crystal	symmetry	case	method	remark	result
rutile TiO2	P42/mnm	(100) surface, 4.6 Å film	PBE	-	average nearest-neighbor distance ⟨d_NN⟩ 1.826 angstrom; geometric slab thickness excluding atomic radii 4.148 angstrom; shortest nearest-neighbor distance 1.816 angstrom
FeB-type HfSi	-	niobium substitutional on hafnium, 25% Nb-doped	r2SCAN	-	a-axis lattice constant 6.785 angstrom; cell length b 3.754 angstrom; cell length c 5.181 angstrom; doped-site bond distance d_avg, averaged over the 7 nearest neighbours 2.701 angstrom; ΔV/V (per-atom volumes) -2.499 %
tetragonal Ga3P2As	#119	(100)-oriented surface, 3.9 Å thick film	LDA	doubtful: it includes the strain energy of another functional's geometry	γ_surf 0.74 J m-2
Co	-	(0001)-oriented slab, thickness ≈ 8 Å, Cu substituted for the outermost Co	r2SCAN	-	WF 4.98 eV
rhombohedral Li2TaNbO6	#146	-	GW (G₀W₀@PBE)	-	calculated band gap 5.04 eV
WMoSe4	Pmma	sheet, 1 layer	HSE06@PBE	-	conduction band minimum below the vacuum level 3.37 eV
WTeMoO9	Amm2	-	PBE	-	mean Te–neighbor distance (6 nearest neighbors) 1.912 angstrom
trigonal SnSi3	#156	(11-20)-oriented surface, hydrogen-terminated film, 6.1 Å thick	SevenNet-0 (machine-learned potential)	-	surface formation energy with respect to the bulk and H2 molecules 0.045 J m-2
cubic CoCu2	#225	(110)-oriented surface, 3.9 Å thick film	PBEsol	-	calculated band gap 0.00 eV
rhombohedral InGaS2	#160	-	HSE06@PBE	-	calculated largest eigenvalue gap in the neighborhood of the Fermi level 1.729 eV; calculated energy of the lowest unoccupied state relative to the highest occupied state 1.729 eV
LiAgF4	P21/c	(001) surface, 12.1 Å film	rev-vdW-DF2	-	calculated minimum direct band gap 0.593 eV
monoclinic CuP2	#14	neutral missing phosphorus atom (4-fold site), supercell of 24 atoms, under phosphorus-rich conditions	PET-OMat-S+D3(BJ) (machine-learned potential)	-	energy of formation 2.30 eV
TaMoN2	P3m1	-	PBEsol	-	formation enthalpy -0.59 eV per atom
tetragonal BaSrTi2O6	#99	neutral missing titanium atom (site 1 of 2), 30-site supercell, all Δμ = 0 relative to the elemental phases	SevenNet-0+D3(BJ) (machine-learned potential)	-	energy of formation 14.23 eV
HfSnS2Se2	Pm	sheet, 1 layer	HSE06	-	calculated band gap 0.20 eV
monoclinic BiSbSeTe2	#12	-	LDA	-	mean atomic volume 30.7 Å^3/atom